First-principles data

| crystal | space group | method | orientationally averaged effective hole mass (harmonic average) [m0] |
|---|---|---|---|
| orthorhombic YSc2InN4 | Pmm2 | rSCAN | 0.513 |